First-principles data

Ir(cyclo[CCH2CH2CHCHCH2CH2CH])(EtCp) adsorbed on Ir(100) / rev-vdW-DF2 (remark: an adsorbate's ring lies on the surface, and has nearly left its metal) / nearest-neighbour distance from adsorbate Ir to surface Ir 2.52 angstrom / nearest surface Ir distance from adsorbate C 2.07 angstrom / d_max(C-C) within the adsorbate 1.55 angstrom / longest Ir-C bond length in the adsorbate 2.10 angstrom
a-Nb2O5, reaction Nb-O + H2 → Nb-H + H-O of one molecule with one Nb-O bond, for cleavage of one 1.88 Å bond chosen for its low transition- and final-state energies, with attack on Nb bound to 5 O and the leaving O bridging 2 Nb at 99° / r²SCAN on r²SCAN+rVV10 geometries (remark: barely checked against measurements; a learned potential made the glass; probably about 0.2 eV too low, to judge by coupled cluster on molecules; the search is unsure in glasses with a metal; reducing the cations instead may be far more favourable; the attacked bond doesn't fully break) / transition-state energy relative to the gas-phase molecule and pristine glass 1.10 eV / reaction barrier measured from the molecule's most stable state beside the bond 0.50 eV
trimolybdenum silicide (Mo3Si) in No. 223, free-standing 0.96 nm diameter [100] nanowire, wire stoichiometry Mo18Si6, 24 atoms in the 1D unit cell, temperature 300 K, axial current flow / PBEsol on rescaled r²SCAN geometries (remark: not checked against measurements) / ballistic Landauer conductance at μ − EF = -0.2 eV 7.60 G₀ / ballistic Landauer conductance at μ − EF = -0.1 eV 7.58 G₀ / ballistic Landauer conductance at μ − EF = +0.1 eV 6.96 G₀ / ballistic Landauer conductance at μ − EF = +0.2 eV 7.09 G₀
BCl3 on Ge(100)-(2×1) bearing a SH–H pair on every dimer in the same-side (non-alternating) arrangement along the row, molecular adsorption, coverage 0.78 nm⁻² / rev-vdW-DF2//r²SCAN+rVV10 (remark: not checked against measurements) / Ead (negative values indicate attraction to the surface) -0.56 eV